DFT results

B3LYP-D4/C-PCM with 12 explicit outer waters gives [Co(C₄H₄NO₂)(H₂O)₅]⁺ in aqueous solution (octahedral, quartet, ligand bound by 1 amide N; ligand, in any protonation state: succinimidate) a mean bond length from Co to the ligand's amide N of 2.184 Å, a Co–water bond distance (avg.) of 2.141 angstrom, a number of hydrogen bonds accepted from the solute by outer-shell water molecules of 8 and a number of HOH···solute hydrogen bonds from the outer waters of 5.